{"compound": "Ti-doped InGaZnO4 (R3m, 4% of Zn sites, 4.9×10²⁰ cm⁻³)", "system": "Ga and Zn on separate crystal planes, periodically arranged neutral dopants, cell fixed to the undoped r2SCAN one, spin-orbit interaction omitted", "method": "LAK on r²SCAN geometries", "remark": "not checked against measurements", "mean energy of the second-lowest Ti d level in the conduction band relative to the VBM [eV]": 4.58, "bottom of the second-lowest Ti d level in the conduction band above the valence band edge [eV]": 4.44, "upper edge of the second-lowest titanium d level in the conduction band above the valence-band maximum [eV]": 4.71, "filling fraction of the second-lowest-lying Ti d state in the conduction band [%]": 0.0, "share on Ti of the second-lowest Ti d level in the conduction band [%]": 50}
{"compound": "Ti_Ge-doped rutile-type GeO2 (P42/mnm) at 4.17% Ge-site occupancy (1.5×10^21 cm^-3)", "system": "periodically repeated neutral dopants, lattice constants fixed at the undoped r2SCAN values, no SOC", "method": "r²SCAN", "remark": "not checked against measurements", "mean energy of the second-lowest Ti d level in the conduction band relative to the VBM [eV]": 3.35, "bottom of the second-lowest Ti d level in the conduction band above the valence band edge [eV]": 3.24, "upper edge of the second-lowest titanium d level in the conduction band above the valence-band maximum [eV]": 3.45, "filling fraction of the second-lowest-lying Ti d state in the conduction band [%]": 0.0, "share on Ti of the second-lowest Ti d level in the conduction band [%]": 81}